First-principles data

Si(100)-(2×1), with one Br on each dimer atom, one impact of a neutral 15 eV Ar atom, incident along the normal, aimed at a point 0.1 Å from the middle of the widest gap between the top atoms, on a line that passes 1.90 Å from Si 1.2 Å below the top and 0.15 Å from Si 2.5 Å below the top, slab at 0 K, depths below the host's highest atom, negative above it by r2SCAN molecular dynamics (remark: the total energy wasn't well conserved; one trajectory, not a mean) => rise in potential energy 661.5 fs into the simulation 5.50 eV